Task: estimate the DFT (PBE) result for a (100) slab of lead tin selenide (Pb4SnSe5) in No. 139 (4.3 Å film).
Answer: ionisation energy 4.70 eV

Q: What does rSCAN give for hafnium zirconium nitride (HfZr2N3) in No. 71?
A: The density of states within about 0.4 eV of the Fermi energy is 0.310 states/eV per atom.